According to hybrid DFT (HSE06), ULiCsF$_{8}$ [I$\bar{4}$] has a calculated band gap of 4.51 eV.